With HSE, we obtain for FeCu$_2$Br$_4$ [I-42m] an enthalpy of formation of -0.76 eV atom⁻¹.
Calculations on Bi$_3$Sn$_2$Ag [Cc] with optB88-vdW (remark: doubtful: it includes the strain energy of another functional's geometry) yield an enthalpy of formation of 0.16 eV atom⁻¹.
Calculations on Zn$_2$Pt$_3$Mo [P4/mmm] with HSE yield an enthalpy of formation of -0.57 eV atom⁻¹.
Calculations on A15 AuTi$_3$ with OFR2 yield an enthalpy of formation of -0.38 eV atom⁻¹.
Calculations on HfPt$_2$Ge$_2$ [I4/mmm] with HSE yield an enthalpy of formation of -0.54 eV atom⁻¹.
With PBEsol+D3, we obtain for BaCuAl3 [I4mm] (remark: doubtful: it includes the strain energy of another functional's geometry) an enthalpy of formation of -0.20 eV atom⁻¹.
Experiment gives Ba3P2 (phase not stated) a formation enthalpy of -118 kcal/mol (298 K). Calculations on barium phosphide [P-3m1] with GGA-PBEsol yield an enthalpy of formation of -1.02 eV atom⁻¹.
With r²SCAN, we obtain for ordered Zr$_{0.5}$Ti$_{0.5}$Si [Pmc2$_1$] an enthalpy of formation of -0.85 eV atom⁻¹.
With GGA-PBEsol, we obtain for AgMg$_2$BaSi [I4mm] an enthalpy of formation of -0.31 eV atom⁻¹.
With r2SCAN+D3(BJ)-ATM, we obtain for ordered Mg$_{0.25}$Cd$_{0.75}$S [P-43m] an enthalpy of formation of -1.06 eV atom⁻¹.
With LDA, we obtain for Ni$_2$PtHf [P4/mmm] an enthalpy of formation of -0.77 eV atom⁻¹.
Calculations on Ag$_7$Co [I4/mmm] with MACE-MPA-0 (machine-learned potential) (remark: not the ground state) yield an enthalpy of formation of 0.18 eV atom⁻¹.
With r2SCAN+D4, we obtain for Hg$_4$BeS$_4$Se [R3m] an enthalpy of formation of -0.35 eV atom⁻¹.
With r²SCAN, we obtain for HgTi$_2$I$_2$Br$_2$ [C2/m] an enthalpy of formation of -1.00 eV atom⁻¹.
With MACE-MPA-0 (machine-learned potential), we obtain for AgZnZr$_6$ [Pm-3] an enthalpy of formation of -0.07 eV atom⁻¹.
Calculations on ordered PbS$_{0.25}$Se$_{0.75}$ [Pmmm] with PET-MAD-S 1.6 (machine-learned potential) yield an enthalpy of formation of -0.69 eV atom⁻¹.
With r2SCAN+SOC, we obtain for Mo$_2$VTi$_2$ [R-3m] an enthalpy of formation of -0.07 eV atom⁻¹.
Calculations on Al$_4$RuTi [Amm2] with r²SCAN yield an enthalpy of formation of -0.49 eV atom⁻¹.
Calculations on Ra$_2$NaO$_6$Br [Fm-3m] with r2SCAN+D3(BJ) yield an enthalpy of formation of -1.57 eV atom⁻¹.
With GGA-PBEsol, we obtain for In2AlGaNAs3 [Cm] an enthalpy of formation of -0.23 eV atom⁻¹.
With HSE, we obtain for TlSiO$_3$ [P-31m] an enthalpy of formation of -1.43 eV atom⁻¹.
Calculations on Zn$_2$Mg$_2$Se$_3$Te [Cm] with HSE yield an enthalpy of formation of -1.01 eV atom⁻¹.
With HSE, we obtain for Ge3C [P3m1] (remark: doubtful: it includes the strain energy of another functional's geometry) an enthalpy of formation of 0.61 eV atom⁻¹.
Calculations on RbAgZnS2 [C2/c] with PET-OMat-S+D3(BJ) (machine-learned potential) yield an enthalpy of formation of -0.76 eV atom⁻¹.
With r2SCAN+D3(BJ), we obtain for Al$_3$BN$_2$P$_2$ [P3m1] an enthalpy of formation of -0.80 eV atom⁻¹.
Calculations on hR24-WB3 [R-3m] with r²SCAN yield an enthalpy of formation of -0.30 eV atom⁻¹.
Calculations on Be$_2$LiNaP$_2$ [P-3m1] with MACE-MPA-0 (machine-learned potential) yield an enthalpy of formation of -0.51 eV atom⁻¹.
With r²SCAN, we obtain for PtSrO$_3$ [P6$_3$22] an enthalpy of formation of -1.71 eV atom⁻¹.
With GGA-PBEsol, we obtain for ZnTl2SnP4 [I-42m] an enthalpy of formation of 0.02 eV atom⁻¹.
Calculations on Nb$_2$VZrN$_4$ [Pmm2] with LAK (remark: doubtful: it includes the strain energy of another functional's geometry) yield an enthalpy of formation of -1.19 eV atom⁻¹.
Calculations on Al$_2$Zn$_2$Ba [P4/mmm] with r²SCAN yield an enthalpy of formation of -0.24 eV atom⁻¹.
With mBEEF, we obtain for HgBe4Se2Te3 [R3m] (remark: doubtful: it includes the strain energy of another functional's geometry) an enthalpy of formation of -0.44 eV atom⁻¹.